First-principles data

Task: estimate the rev-vdW-DF2 result for subsurface interstitial O under the Al-terminated γ-TiAl(110) surface (indices of the four-atom cell, the most weakly bound atom of an adsorbed layer of 4.4 O atoms/nm² (3 per cell), with the others left on the surface, most stable site 2.15 to 5 Å deep) (remark: this method missed its lab check on pure metals).
Answer: ΔE vs. O(ads) 0.56 eV